Simulation summary

Task: estimate the r2SCAN+rVV10 result for wurtzite AlN with B on 8.33% of the cation sites, with the dopants filling whole columns along c (stress-free, Al44B4N48 cell, single domain) (remark: not checked against measurements).
Answer: piezoelectric constant e33 1.49 C/m², piezoelectric constant e31 -0.55 C/m², piezoelectric constant e15 -0.24 C/m² and piezoelectric constant e31,f of a clamped film -0.98 C/m²

Q: What does DFT-LDA give for Pca2₁ HfO2 with 6.25% Sc on cation sites, compensated by vacancies on 1.56% of O sites (zero external stress, one Hf30Sc2O63 SQS supercell, one domain, index 1 for the long axis and 3 for the polar axis, pointing along P relative to fluorite) (remark: not checked against measurements)?
A: The piezoelectric constant e33 is -1.32 C/m², the piezoelectric constant e31 is -1.08 C/m², the piezoelectric constant e32 is -1.27 C/m², the piezoelectric constant e15 is -0.13 C/m² and the piezoelectric constant e24 is 0.69 C/m².

Task: estimate the DFT-LDA result for wz-AlN:Be,Ti with 12.5% Be and 12.5% Ti as percentages of all cation sites (zero stress, single Al36Be6Ti6N48 SQS, monodomain state) (remark: not checked against measurements).
Answer: piezoelectric constant e33 2.50 C/m², piezoelectric constant e31 -0.68 C/m², piezoelectric constant e15 -0.24 C/m² and piezoelectric constant e31,f of a clamped film -1.90 C/m²

Task: estimate the DFT-LDA result for Pca2₁ Hf0.5Zr0.5O2 with 6.25% Gd on cation sites, compensated by vacancies on 1.56% of O sites (single-domain (001) epitaxial film at -3% in-plane biaxial strain, single Hf15Zr15Gd2O63 SQS, 1 ∥ long axis, 3 ∥ polarization defined relative to the fluorite phase) (remark: not checked against measurements; functionals disagree widely).
Answer: piezoelectric constant e33 -0.98 C/m²

Q: What does DFT-LDA give for wz-AlN:Ca,Si with 8.33% Ca and 8.33% Si as percentages of all cation sites ((0001) film, ε_xx = ε_yy = -3%, single SQS cell (Al40Ca4Si4N48), single ferroelectric domain) (remark: not checked against measurements)?
A: The piezoelectric constant e33 is 1.09 C/m², the piezoelectric constant e31 is -0.71 C/m², the piezoelectric constant e15 is -0.66 C/m² and the piezoelectric constant e31,f of a clamped film is -1.04 C/m².

Task: estimate the DFT (PBEsol) result for La–Ce co-doped polar o-phase Hf0.5Zr0.5O2 (Pca2_1) with La on 6.25% and Ce on 3.12% of cation sites, compensated by vacancies on 1.56% of O sites (zero external stress, one Zr15Hf14La2CeO63 SQS supercell, one domain, index 1 for the long axis and 3 for the polar axis, pointing along P relative to fluorite) (remark: not checked against measurements).
Answer: piezoelectric constant e33 -1.39 C/m², piezoelectric constant e31 -1.15 C/m², piezoelectric constant e32 -1.41 C/m², piezoelectric constant e15 -0.18 C/m² and piezoelectric constant e24 0.71 C/m²

Task: estimate the r2SCAN+rVV10 result for Pca2₁ HfO2 with 3.12% Sr on cation sites, compensated by vacancies on 1.56% of O sites (single-domain (111) epitaxial film at 0% in-plane biaxial strain, single Hf31SrO63 SQS, 1 ∥ long axis, 3 ∥ polarization defined relative to the fluorite phase) (remark: not checked against measurements).
Answer: piezoelectric constant e33 -1.40 C/m², piezoelectric constant e31 -1.47 C/m², piezoelectric constant e32 -1.54 C/m², piezoelectric constant e15 -0.24 C/m² and piezoelectric constant e24 0.55 C/m²

Task: estimate the r2SCAN meta-GGA result for wurtzite ZnO with Sr on 8.33% of the cation sites (stress-free, one quasi-random Zn44Sr4O48 cell, single domain) (remark: not checked against measurements).
Answer: piezoelectric constant e33 1.31 C/m², piezoelectric constant e31 -0.61 C/m², piezoelectric constant e15 -0.48 C/m² and piezoelectric constant e31,f of a clamped film -1.34 C/m²

Q: What does r2SCAN meta-GGA give for wz-GaN:Mg,Mo with 25% Mg and 8.33% Mo as percentages of all cation sites (zero stress, single Ga32Mg12Mo4N48 SQS, monodomain state) (remark: not checked against measurements; the gap is narrow, which makes responses unsure)?
A: The piezoelectric constant e33 is 0.97 C/m², the piezoelectric constant e31 is -0.32 C/m², the piezoelectric constant e15 is -0.22 C/m² and the piezoelectric constant e31,f of a clamped film is -0.64 C/m².

Q: What does DFT-LDA give for wurtzite GaN with Lu on 8.33% of the cation sites (stress-free, one quasi-random Ga44Lu4N48 cell, single domain) (remark: not checked against measurements)?
A: The piezoelectric constant e33 is 1.05 C/m², the piezoelectric constant e31 is -0.50 C/m², the piezoelectric constant e15 is -0.31 C/m² and the piezoelectric constant e31,f of a clamped film is -0.84 C/m².

Q: What does DFT-LDA give for Sc-doped wurtzite GaN with Sc on 37.5% of cation sites (zero stress, single Ga30Sc18N48 SQS, monodomain state) (remark: not checked against measurements)?
A: The piezoelectric constant e33 is 1.94 C/m², the piezoelectric constant e31 is -0.59 C/m², the piezoelectric constant e15 is -0.27 C/m² and the piezoelectric constant e31,f of a clamped film is -1.81 C/m².

Task: estimate the r2SCAN meta-GGA result for polar orthorhombic (Pca21) ZrO2 with Gd on 6.25% of the cation sites and compensating vacancies on 1.56% of the O sites ((111) film at -2% biaxial strain, one quasi-random Zr30Gd2O63 cell, single domain, axis 1 the long one and 3 along the polarization as counted from fluorite) (remark: not checked against measurements; the polar phase is strongly distorted).
Answer: piezoelectric constant e33 0.19 C/m², piezoelectric constant e31 0.47 C/m², piezoelectric constant e32 -0.72 C/m², piezoelectric constant e15 0.22 C/m² and piezoelectric constant e24 1.18 C/m²

Task: estimate the r2SCAN meta-GGA result for polar Pca21 ZrO2 containing 6.25 La atoms per 100 cation sites and 1.56 compensating vacancies per 100 O sites (dopants successively filling adjacent cation sheets normal to [001]) (zero external stress, Zr30La2O63 periodic cell, one domain, index 1 for the long axis and 3 for the polar axis, pointing along P relative to fluorite) (remark: not checked against measurements).
Answer: piezoelectric constant e33 -1.62 C/m², piezoelectric constant e31 -1.83 C/m², piezoelectric constant e32 -2.24 C/m², piezoelectric constant e15 -0.26 C/m² and piezoelectric constant e24 0.74 C/m²

Q: What does DFT (PBEsol) give for polar Pca21 ZrO2 containing 6.25 Sr atoms per 100 cation sites and 3.12 compensating vacancies per 100 O sites (dopants successively filling adjacent cation sheets normal to [001]) (zero external stress, Zr30Sr2O62 periodic cell, one domain, index 1 for the long axis and 3 for the polar axis, pointing along P relative to fluorite) (remark: not checked against measurements; functionals disagree widely)?
A: The piezoelectric constant e33 is -1.05 C/m².

Q: What does r2SCAN meta-GGA give for wurtzite GaN with Mg on 4.17% of the cation sites and Sn on 4.17% of the cation sites (stress-free, one quasi-random Ga44Mg2Sn2N48 cell, single domain) (remark: not checked against measurements)?
A: The piezoelectric constant e33 is 0.80 C/m², the piezoelectric constant e31 is -0.43 C/m², the piezoelectric constant e15 is -0.30 C/m² and the piezoelectric constant e31,f of a clamped film is -0.63 C/m².

Task: estimate the DFT-LDA result for Pca2₁ ZrO2 with 6.25% Ga on cation sites, compensated by vacancies on 1.56% of O sites (single-domain (001) epitaxial film at -3% in-plane biaxial strain, single Zr30Ga2O63 SQS, 1 ∥ long axis, 3 ∥ polarization defined relative to the fluorite phase) (remark: not checked against measurements; functionals disagree widely).
Answer: piezoelectric constant e33 -0.31 C/m²

Task: estimate the DFT (PBEsol) result for Ge-doped o-ZrO2 (Pca2₁) at 12.5% of the cation sites, with the dopants layered in successive adjacent cation planes perpendicular to a (zero external stress, Zr28Ge4O64 periodic cell, one domain, index 1 for the long axis and 3 for the polar axis, pointing along P relative to fluorite) (remark: not checked against measurements).
Answer: piezoelectric constant e33 -1.46 C/m², piezoelectric constant e31 -1.46 C/m², piezoelectric constant e32 -1.71 C/m², piezoelectric constant e15 -0.22 C/m² and piezoelectric constant e24 0.80 C/m²

Task: estimate the DFT-LDA result for Ti-doped polar orthorhombic HfO2 (Pca2₁) with Ti on 6.25% of cation sites (single-domain (111) epitaxial film at +1% in-plane biaxial strain, single Hf30Ti2O64 SQS, 1 ∥ long axis, 3 ∥ polarization defined relative to the fluorite phase) (remark: not checked against measurements).
Answer: piezoelectric constant e33 -1.61 C/m², piezoelectric constant e31 -2.13 C/m², piezoelectric constant e32 -1.72 C/m², piezoelectric constant e15 -0.37 C/m² and piezoelectric constant e24 0.71 C/m²

Task: estimate the r2SCAN+rVV10 result for wz-GaN:Sc (16.7 at.% of cations) with Sc in unbroken [0001] columns (Ga40Sc8N48 periodic cell, no epitaxial constraint, relaxed lattice, free of domain walls) (remark: not checked against measurements).
Answer: piezoelectric constant e33 1.21 C/m², piezoelectric constant e31 -0.49 C/m², piezoelectric constant e15 -0.30 C/m² and piezoelectric constant e31,f of a clamped film -0.92 C/m²

Q: What does DFT-LDA give for polar orthorhombic (Pca21) HfO2 with Te on 12.5% of the cation sites (stress-free, one quasi-random Hf28Te4O64 cell, single domain, axis 1 the long one and 3 along the polarization as counted from fluorite) (remark: not checked against measurements; functionals disagree widely)?
A: The piezoelectric constant e33 is -0.98 C/m².

Q: What does r2SCAN meta-GGA give for wz-GaN:Mg,Ta with 8.33% Mg and 4.17% Ta as percentages of all cation sites (zero stress, single Ga42Mg4Ta2N48 SQS, monodomain state) (remark: not checked against measurements)?
A: The piezoelectric constant e33 is 0.86 C/m², the piezoelectric constant e31 is -0.40 C/m², the piezoelectric constant e15 is -0.26 C/m² and the piezoelectric constant e31,f of a clamped film is -0.64 C/m².

Q: What does r2SCAN+rVV10 give for wurtzite AlN with Li on 16.7% of the cation sites and P on 16.7% of the cation sites (stress-free, one quasi-random Al32Li8P8N48 cell, single domain) (remark: not checked against measurements)?
A: The piezoelectric constant e33 is 1.69 C/m², the piezoelectric constant e31 is -0.21 C/m², the piezoelectric constant e15 is -0.15 C/m² and the piezoelectric constant e31,f of a clamped film is -0.79 C/m².

Task: estimate the DFT (PBEsol) result for Gd–Ga co-doped polar o-phase Hf0.5Zr0.5O2 (Pca2_1) with Gd on 3.12% and Ga on 3.12% of cation sites, compensated by vacancies on 1.56% of O sites (zero external stress, one Hf15Zr15GdGaO63 SQS supercell, one domain, index 1 for the long axis and 3 for the polar axis, pointing along P relative to fluorite) (remark: not checked against measurements).
Answer: piezoelectric constant e33 -1.19 C/m², piezoelectric constant e31 -1.18 C/m², piezoelectric constant e32 -1.38 C/m², piezoelectric constant e15 -0.14 C/m² and piezoelectric constant e24 0.79 C/m²

Task: estimate the r2SCAN meta-GGA result for wurtzite ZnO with Li on 16.7% of the cation sites and Sc on 16.7% of the cation sites (stress-free, one quasi-random Zn32Li8Sc8O48 cell, single domain) (remark: not checked against measurements).
Answer: piezoelectric constant e33 2.28 C/m², piezoelectric constant e31 -0.54 C/m², piezoelectric constant e15 -0.39 C/m² and piezoelectric constant e31,f of a clamped film -2.25 C/m²

Q: What does HSE06 hybrid DFT give for wurtzite AlN with Mg on 16.7% of the cation sites and Ge on 16.7% of the cation sites (stress-free, one quasi-random Al32Mg8Ge8N48 cell, single domain) (remark: not checked against measurements)?
A: The piezoelectric constant e33 is 1.34 C/m², the piezoelectric constant e31 is -0.56 C/m², the piezoelectric constant e15 is -0.33 C/m² and the piezoelectric constant e31,f of a clamped film is -0.95 C/m².

Task: estimate the DFT (PBEsol) result for O-deficient orthorhombic Pca2_1 Hf0.5Zr0.5O2 with uncompensated vacancies on 1.56% of the O sites (single-domain (111) epitaxial film at -2% in-plane biaxial strain, single Hf16Zr16O63 SQS, 1 ∥ long axis, 3 ∥ polarization defined relative to the fluorite phase) (remark: not checked against measurements).
Answer: piezoelectric constant e33 -2.07 C/m², piezoelectric constant e31 -1.17 C/m², piezoelectric constant e32 -1.67 C/m², piezoelectric constant e15 -0.16 C/m² and piezoelectric constant e24 0.77 C/m²

Task: estimate the DFT-LDA result for Pca2₁ ZrO2 with 6.25% Al on cation sites, compensated by vacancies on 1.56% of O sites (single-domain (111) epitaxial film at +1% in-plane biaxial strain, single Zr30Al2O63 SQS, 1 ∥ long axis, 3 ∥ polarization defined relative to the fluorite phase) (remark: not checked against measurements).
Answer: piezoelectric constant e33 -1.49 C/m², piezoelectric constant e31 -0.97 C/m², piezoelectric constant e32 -1.87 C/m², piezoelectric constant e15 -0.21 C/m² and piezoelectric constant e24 1.22 C/m²

Q: What does r2SCAN+rVV10 give for wz-AlN:Mg,Ta with 16.7% Mg and 8.33% Ta as percentages of all cation sites ((0001) film, ε_xx = ε_yy = +1%, single SQS cell (Al36Mg8Ta4N48), single ferroelectric domain) (remark: not checked against measurements)?
A: The piezoelectric constant e33 is 2.08 C/m², the piezoelectric constant e31 is -0.52 C/m², the piezoelectric constant e15 is -0.21 C/m² and the piezoelectric constant e31,f of a clamped film is -1.43 C/m².

Task: estimate the DFT (PBEsol) result for wurtzite Al0.67Sc0.33N with La on 16.7% of the cation sites ((0001) film at -2% biaxial strain, one quasi-random Al24Sc16La8N48 cell, single domain) (remark: not checked against measurements).
Answer: piezoelectric constant e33 2.13 C/m², piezoelectric constant e31 -0.63 C/m², piezoelectric constant e15 -0.89 C/m² and piezoelectric constant e31,f of a clamped film -1.88 C/m²

Q: What does HSE06 hybrid DFT give for wz-GaN:Be,Sn with 25% Be and 25% Sn as percentages of all cation sites (zero stress, single Ga24Be12Sn12N48 SQS, monodomain state) (remark: not checked against measurements)?
A: The piezoelectric constant e33 is 1.07 C/m², the piezoelectric constant e31 is -0.41 C/m², the piezoelectric constant e15 is -0.21 C/m² and the piezoelectric constant e31,f of a clamped film is -0.72 C/m².

Task: estimate the HSE06 hybrid DFT result for wurtzite AlN with B on 16.7% of the cation sites, with the dopants filling adjacent basal planes in turn (stress-free, Al40B8N48 cell, single domain) (remark: not checked against measurements).
Answer: piezoelectric constant e33 1.63 C/m², piezoelectric constant e31 -0.43 C/m², piezoelectric constant e15 -0.34 C/m² and piezoelectric constant e31,f of a clamped film -0.89 C/m²

Q: What does DFT-LDA give for wz-GaN:Zn,Si with 16.7% Zn and 16.7% Si as percentages of all cation sites ((0001) film, ε_xx = ε_yy = -2%, single SQS cell (Ga32Zn8Si8N48), single ferroelectric domain) (remark: not checked against measurements)?
A: The piezoelectric constant e33 is 0.57 C/m², the piezoelectric constant e31 is -0.66 C/m², the piezoelectric constant e15 is -0.42 C/m² and the piezoelectric constant e31,f of a clamped film is -0.81 C/m².